DFT results

GeV₄Se₄S₄ (F4̄3m) | r2SCAN meta-GGA | largest spin moment within a sphere: 1.37 μB | best other order less best altermagnet: -9.4 meV per magnetic atom
MnNi₃Ga₂ (P4/mmm) | r2SCAN meta-GGA | largest spin moment within a sphere: 3.75 μB